Computed values

Crystal, System, Method, Length of the newly formed Al-N bond in the product [Å]
β-phase Si3N4(0001) with surface group densities of 6.0 nm⁻² (NH2) and 6.0 nm⁻² (NH), "reaction Hf-N-H* + AlMe3 → Hf-N-AlMe2* + CH4 (next cycle's ligand exchange; following N-H* + HfCl4 → N-HfCl3* + HCl and then N-HfCl3* + NH3 → N-HfCl2(NH2)* + HCl and then N-HfCl2(NH2)* + NH3 → N-HfCl(NH2)2* + HCl and then N-HfCl(NH2)2* + NH3 → N-Hf(NH2)3* + HCl; the grafted Hf is bonded to one N and two NH2 of the surface), 1.50 nm² cell", r2SCAN+rVV10, 1.86